Computed values

rev-vdW-DF2 gives F/MoSi2(110) (atomic adlayer, tetragonal substrate, Mo/Si termination) (1.25 nm² surface supercell) (remark: not checked against measurements; the surface itself rearranges; at best metastable in rev-vdW-DF2) a mean energy of formation per adsorbate from F2(g) at 11.2 per nm² of -3.47 eV and a mean energy of formation per adsorbate from F2(g) at 13.6 per nm² of -3.37 eV.

PBE0-D3(BJ)//ωB97X-D3(BJ) gives the gas-phase oxidative addition Ir(acac)(cod) + H2O → IrH(acac)(cod)(OH) (acac: acetylacetonate, cod: 1,5-cyclooctadiene) (remark: the same calculation in ωB97M-V missed its lab check on activation energies) a Δ‡H at 298 K (singlet PES, referenced to separated reactants) of 135.8 kJ/mol.

r²SCAN + SOC + Boltzmann transport with a constant mean free path predicts that Ca2SnGe2 (space group P4/mbm) (DFT-r2SCAN optimised crystal structure) (remark: the same calculation in r2SCAN missed its lab check) has an apparent carrier conc. n_Hall at 295 K (from magnitude of avg. R_H) of 3.24 ×10²² cm⁻³ and a Hall mobility at 295 K normalized to a 1 nm mean free path of 0.963 cm2/V·s.

RPBE gives a substitutional Ge atom (GeW) in W (space group Im-3m) (remark: the same calculation in PBEsol missed its lab check) a trace of the relaxation volume tensor of -1.1 Å^3, a dE_f/dε for biaxial strain in the (110) plane, tension positive of 24 meV/% and a ∂E_form/∂ε for [100] uniaxial loading with free lateral relaxation, tensile strain positive of 9 meV/%.

PBE0-D3(BJ)//ωB97X-D3(BJ) gives the gas-phase dissociative electron attachment e⁻ + AsH2(NEtMe) → AsH(NEtMe)⁻ + H (remark: not checked against measurements) a thermochemical threshold E_th(0 K) of 1.85 eV.

rev-vdW-DF2 gives Ti(CH3CH(CH2)CH3)F3 on Al-terminated Al3Ti(110) a net atoms-in-molecules (AIM) charge of the adsorbate of -1.98 e, a Δφ on adsorption at 1.4 nm² per adsorbate of -0.12 eV and a maximum harmonic vibrational wavenumber of the adsorbate of 3003 cm⁻¹.

r²SCAN + SOC + Boltzmann transport with a constant mean free path predicts that BaMg2Si2 (space group I4/mmm) (DFT-r2SCAN optimised crystal structure) (remark: the same calculation in r2SCAN missed its lab check) has an ordinary low-field Hall coefficient R_H for B ∥ a at 295 K (negative for electrons) of 22.0 ×10⁻¹⁰ m³/C, an initial slope dρ_H/dB of the ordinary Hall resistivity at 295 K for B ∥ c (negative if electron-like) of -18.3 ×10⁻¹⁰ m³/C and a direction-averaged ordinary low-field Hall coefficient R_H at 295 K (negative for electrons) of 8.59 ×10⁻¹⁰ m³/C.

r²SCAN+rVV10 predicts that ZrCl4(ads) on clean Pd(111) (molecular adsorbate, areal density 0.95 nm⁻²) has a net QTAIM charge of the adsorbate of -0.02 e and a work function change upon adsorption of 0.57 eV.

HSE06-D3(BJ)//r²SCAN+rVV10 gives the reaction C4H10O3P* + H2 → BuPO3H2 + H* at a full inhibitor layer of butylphosphonic acid (bound by BuPO3H2 + OH* → PC4H10O3* + H2O; 3.4 per nm²) on a-SiO2 slab with 4.1 surface OH per nm² (1.45 nm² surface unit cell) (remark: r2SCAN+rVV10 missed its lab check on layers' densities and losses; one patch of a glass that a learned potential made; the slab has a lower form) a ΔE‡ (from the adsorbed state) of 1.46 eV, an apparent activation energy relative to the separated reactants of 1.32 eV, a reaction energy from the separated reactants to the adsorbed products of 0.42 eV, a reaction energy including product desorption, relative to the separated reactants of 1.84 eV and a by-product desorption energy of 1.42 eV.

a collision-limit estimate on CCSD(T)//PBE0-D3(BJ) predicts that the gas-phase reaction Ir(acac)(chd) → Ir(acac) + chd (acac: acetylacetonato, chd: 1,3-cyclohexadiene) (remark: not checked against measurements) has a log10 of the upper limit to the high-pressure-limit rate constant (s⁻¹) at 200 °C of -25.9, a log10 of the upper limit to the high-pressure-limit rate constant (s⁻¹) at 300 °C of -17.9 and a log10 of the upper limit to the high-pressure-limit rate constant (s⁻¹) at 400 °C of -12.3.

scalar-relativistic r²SCAN predicts that the Ca + Zn system (two neutral atoms in free space) (lowest electronic state found, classical scattering, repulsive part of the potential, Ca projectile on a stationary Zn target, lab-frame energy) (remark: not checked against measurements) has a stopping cross section due to elastic nuclear collisions at 161 eV of 262 eV Å², a stopping cross section due to elastic nuclear collisions at 484 eV of 456 eV Å², a stopping cross section due to elastic nuclear collisions at 1613 eV of 787 eV Å² and a stopping cross section due to elastic nuclear collisions at 4839 eV of 1180 eV Å².

transition-state theory on HSE06-D3(BJ)//r²SCAN+rVV10 gives the reaction N-Hf(NMe2)3* + NH3 → N-Hf(NH2)(NMe2)2* + HNMe2 (co-reactant's ligand exchange; following N-H* + Hf(NMe2)4 → N-Hf(NMe2)3* + HNMe2; the grafted Hf is bonded to one NH and one NH2 of the surface) on β-Si3N4(0001) bearing 6.0 NH2 groups and 6.0 NH groups per nm² (surface cell area 1.50 nm²) (remark: r2SCAN+rVV10 missed its lab check on barriers) a base-10 logarithm of the rate constant (s⁻¹) at 300 °C, with the adsorbed state as the initial state of 6.0 and a base-10 logarithm of the rate constant (s⁻¹) at 400 °C, with the adsorbed state as the initial state of 7.0.